Calculated properties

| formula | space group | case | functional | remark | result |
|---|---|---|---|---|---|
| rhombohedral ordered Mg0.625Zn0.375S | R3m | 2.5 GPa | GGA-PBE | - | hole mass (harmonic mean over directions) 0.937 m_e |
| cubic Ni-Hg compound NiHg4 | Im-3m | 6 GPa | PET-OMat-S (machine-learned potential) | without LO-TO splitting | highest zone-center phonon 236 cm-1 |